DFT results

Q: What does optB88-vdW on rev-vdW-DF2 geometries give for an ordered monolayer of the phosphonic acid C18H39O3P (R-PO(OH)2 → RPO3H* + ½ H2, R = octadecyl) on clean nickel (111) surface (3.21 molecules/nm², 1 per cell) (remark: not checked against measurements; uncertain by about 0.2 μB)?
A: The change in the ferromagnetic slab's spin magnetic moment on monolayer formation is 0.3 μB per molecule.